Calculated properties

rhombohedral BaCa2SeO6 (R-3), -2% biaxial strain in the (0001) plane
functional: r²SCAN
minimum optical phonon frequency ω_min at the Γ point (imaginary modes negative): 92.31 cm^-1
ε∞ (isotropic average): 3.567
mean long-wavelength refractive index: 1.889
birefringence n∥ − n⊥ relative to the optic axis: -0.012

trigonal Nb2Ru (P-3m1), at 4 GPa
functional: PBEsol
minimum optical phonon frequency ω_min at the Γ point (imaginary modes negative): 171.2 cm^-1